Computed values

compound & system & method & remark & band centre of the lowest spin-minority Nb d band within the conduction band, measured from the valence band maximum [eV] & E$_{min}$(Nb d, minority spin, CB) − E$_{VBM}$ [eV] & lowest minority-spin Nb d CB resonance, upper edge above E$_{v}$ [eV] & lowest minority-spin CB Nb d level occupation [%] & Nb-projected weight of the lowest spin-minority Nb d state in the conduction band [%] \\
\hline
niobium-doped rutile GeO$_{2}$ (P42/mnm), 6.25% Ge-site substitution, 2.2×10²¹ cm⁻³ & periodic dopants in the neutral charge state, lattice vectors of the r2SCAN-relaxed undoped host, spin-orbit effects omitted & HSE06 on r²SCAN geometries & not checked against measurements & 5.66 & 5.52 & 5.76 & 0.0 & 68 \\
Nb_Ga-doped α-Ga$_{2}$O$_{3}$ (R-3c) at 3.12% Ga-site occupancy (1.3×10^21 cm^-3) & periodic dopants in the neutral charge state, lattice vectors of the r2SCAN-relaxed undoped host, spin-orbit effects omitted & r²SCAN & not checked against measurements; dopant states pin the Fermi level, so the carrier count is an estimate & 5.57 & 5.44 & 5.71 & 0.0 & 67 \\